Task: estimate the LAK + Landauer transport result for Sn at the Σ3 (112)[1-10] coherent twin boundary in bcc W (W-site substitution, solute areal density 8.13 nm⁻²) (remark: the same calculation in r2SCAN missed its lab check on pure metals' clean boundaries; may not be converged).
Answer: added area-specific resistance vs. the undoped boundary 1.23 fΩ m², specific resistance 2.34 fΩ m², R̄ 63.1 % and conductance per area from the Landauer formula 0.2701 ×10¹⁵ S/m²

Q: What does r2SCAN + Landauer transport give for Mn at the Σ13 (431)[-111] symmetric tilt grain boundary in bcc Mo (substituting for Mo, 0.99 solute atoms per nm²) (remark: this method missed its lab check on pure metals' clean boundaries; what a magnetic solute adds depends strongly on the functional; the functionals differ on the solute's moment; may not be converged)?
A: The added area-specific resistance vs. the undoped boundary is 0.036 fΩ m², the specific resistance is 0.846 fΩ m², the R̄ is 50.1 % and the conductance per area from the Landauer formula is 0.5917 ×10¹⁵ S/m².